DFT results

| formula | symmetry | system | functional | V/N [Å3/atom] |
|---|---|---|---|---|
| tetragonal Sr2TaSnO6 | P4/mmm, #123 | at a pressure of 4.5 GPa | PBE | 13.8 |